Computed values

We ran HSE06 on Cs2Cd2SPo2 in C2/m (+1% uniaxial strain along [001]) and found that its calculated smallest valence-to-conduction band gap at the same k-point is 1.729 eV, its E<sub>strain</sub> is 0.139 meV atom⁻¹ and its uniaxial stress (tension positive) is 0.135 GPa.